First-principles data

Task: estimate the r2SCAN molecular dynamics result for the recoil ejection of HfCl2 from the surface of m-HfO2(001), bare and reconstructed, then with O replaced by 2 Cl at 2.8 per nm² (one trajectory at a recoil energy of 11.56 eV, collective outward-normal kick to HfCl2 including bridging ligands, 3 Hf-O and 2 Cl-Hf surface bonds, Hf 2.27 Å below the highest atom, 1.06 nm² cell, 0 K, departing species defined as the kicked atoms and any ligands hanging on them, excluding any that split off) (remark: may be off, as the trajectory didn't conserve energy well).
Answer: rise of the departing fragment (at 20.04 fs) 0.58 Å, rise of the departing fragment (at 38.04 fs) 1.03 Å, rise of the departing fragment (at 62.04 fs) 1.52 Å, rise of the departing fragment (at 92.04 fs) 2.01 Å, rise of the departing fragment (at 131.04 fs) 2.51 Å and rise of the departing fragment (at 182.04 fs) 3.02 Å

Task: estimate the r2SCAN molecular dynamics result for the recoil ejection of SiF2 from the surface of α-quartz SiO2(0001), initially bare and closed by siloxane bridges, with 4.9 HF per nm² added (outward normal recoil of the entire SiF2 group, E = 17.77 eV (2 Si-O bonds to the substrate, Si depth 1.34 Å from the topmost atom), 1.44 nm² lateral cell, 0 K, 1 trajectory, ejected fragment = kicked atoms + ligands carried along − any that split off) (remark: may be off, as the trajectory didn't conserve energy well).
Answer: rise of the departing fragment (at 214.95 fs) 3.51 Å, rise of the departing fragment (at 267.45 fs) 4.00 Å and rise of the departing fragment (at 325.45 fs) 4.51 Å

Q: What does r2SCAN molecular dynamics give for the recoil ejection of Cl from the surface of clean Al(111) + 14.5 Cl/nm² (kick along the outward normal to the Cl atom, which has 1 Cl-Al bond to the surface and is outermost, 0.83 nm² cell at 0 K, one trajectory after a recoil of 4.307 eV, the departing fragment being the kicked atoms with any ligands that hung on them, less any that have broken away)?
A: The rise of the departing fragment (at 10.69 fs) is 0.50 Å, the rise of the departing fragment (at 23.99 fs) is 1.03 Å, the rise of the departing fragment (at 41.52 fs) is 1.51 Å, the rise of the departing fragment (at 165.02 fs) is 2.00 Å, the rise of the departing fragment (at 212.95 fs) is 2.56 Å and the rise of the departing fragment (at 229.14 fs) is 3.01 Å.

Q: What does r2SCAN molecular dynamics give for the recoil ejection of ZnF from the surface of clean amorphous InGaZnO4 after replacing O with 2 F at 3.4 nm⁻² (kick along the outward normal to the group ZnF as a whole with ligands that it shared with its neighbours, which has 2 Zn-O, 2 Zn-F and 1 F-Ga bonds to the surface and whose Zn lies 1.20 Å below the highest atom, 1.16 nm² cell at 0 K, one trajectory after a recoil of 7.585 eV, the departing fragment being the kicked atoms with any ligands that hung on them, less any that have broken away) (remark: may be off, as the trajectory didn't conserve energy well; a learned potential made the glass)?
A: The rise of the departing fragment (at 150.21 fs) is 3.51 Å and the rise of the departing fragment (at 192.12 fs) is 4.01 Å.

Q: What does r2SCAN molecular dynamics give for the recoil ejection of ZrF from the surface of m-ZrO2(-111) surface, modified from bare by replacing O with 2 F (6.8 nm⁻²) (Zr at z_top − 2.95 Å (z_top = highest atom), ZrF kicked as one unit along the outward normal with its shared ligands, bonded to the surface via 4 Zr-O, 3 Zr-F and 1 F-Zr, A = 1.33 nm², T = 0 K, 14.21 eV recoil, single trajectory, fragment = kicked atoms + ligands that went with them − any that came off) (remark: may be off, as the trajectory didn't conserve energy well)?
A: The rise of the departing fragment (at 10.39 fs) is 0.51 Å, the rise of the departing fragment (at 22.52 fs) is 1.03 Å, the rise of the departing fragment (at 36.25 fs) is 1.55 Å, the rise of the departing fragment (at 50.49 fs) is 2.01 Å, the rise of the departing fragment (at 67.66 fs) is 2.52 Å and the rise of the departing fragment (at 86.18 fs) is 3.01 Å.